Calculated properties

r²SCAN+rVV10 run on Ca6Bi2PS (space group P2_1/c) finished: magnetic moment = 0.10 μB per atom
r2SCAN run on AuGe5Se4 (space group I4/mmm) finished: interband ε2 (0.5 eV) = 23, interband ε2 (0.75 eV) = 35, interband ε2 (1 eV) = 41, interband ε2 (1.25 eV) = 54, interband ε2 (1.5 eV) = 50, interband ε2 (2 eV) = 48
r²SCAN shifted to the HSE06 gap run on CsNaThF6 (space group P-3) finished: refractive index at 589 nm (across c) = 1.51, refractive index at 589 nm (along c) = 1.52
r²SCAN+rVV10 run on In2Se3 (space group Imm2) finished: mean Bader basin volume (In) = 21.0 Å³, mean Bader basin volume (Se) = 34.4 Å³
r2SCAN run on LaSc2Ru (space group P4/mmm) finished: resistivity times mean free path along worst axis = 22.4 ×10⁻¹⁶ Ω m²
HSE06 run on CoP (space group Pnma) finished: sizes of the largest moments within atomic spheres (Co) = 0.42 μB
r2SCAN run on Na2ThGeS4 (space group P2/m) finished: field gradient Vzz (Th) = 17.0 ×10²¹ V/m², field gradient's asymmetry (Th) = 0.86, quadrupole coupling size (Th) = 1281 MHz, highest NQR line (Th) = 347 MHz, field gradient Vzz (Ge) = 1.58 ×10²¹ V/m², field gradient's asymmetry (Ge) = 0.27
r²SCAN+rVV10 run on FrNaHgSe2 (space group Cmme) finished: mean Bader charge (Fr) = 0.81 e, mean Bader charge (Na) = 0.83 e, mean Bader charge (Hg) = 0.22 e, mean Bader charge (Se) = -0.93 e
r2SCAN run on Y6CuSe3S2 (space group C2/m) finished: resistivity times mean free path along worst axis = 36.8 ×10⁻¹⁶ Ω m²
r2SCAN run on K2Cr2SnS6 (space group C2/m) finished: formation energy = -1.11 eV per atom
r2SCAN run on Ti2Ni3Al (space group Cmmm) finished: absorption of a small sphere in water (400 to 700 nm) = 9.7 μm²/μm³, absorption of a small sphere in water (700 to 1350 nm) = 7.5 μm²/μm³
HSE06 run on C18H12Cl2N2O (space group P-1) finished: calculated least direct gap = 3.15 eV, calculated band gap with spin-orbit coupling = 3.09 eV
r2SCAN run on ScMgIr2 (space group P4/mmm) finished: states at the Fermi level per eV per atom of its element (Sc 3d) = 0.23, states at the Fermi level per eV per atom of its element (Ir 5d) = 0.27
HSE06 run on LiZnNiF6 (space group P4_2nm) finished: sizes of the largest moments within atomic spheres (Ni) = 0.85 μB
r²SCAN+rVV10 run on Fr2CuAsBr6 (space group Fm-3m) finished: electron effective mass = 0.26 electron masses
r²SCAN+rVV10 run on baylissite (K2Mg(CO3)2·4H2O) finished: electron effective mass = 0.59 electron masses